Formula & Space group & Case & Functional & Remark & Formation energy relative to the most stable W site in the extreme Al-rich limit, where a native defect has zero formation energy [eV] & Formation energy relative to the most stable W site in the extreme Zr-rich limit, where a native defect has zero formation energy [eV] & Formation energy relative to the most stable W site, at the midpoint of the chemical potential range [eV] \\
\hline
intermetallic Al3Zr & I4/mmm, no. 139 & W_Zr, D0₂₃ structure & DFT (PBEsol) & not checked against measurements & 0.00 & 1.10 & 0.00 \\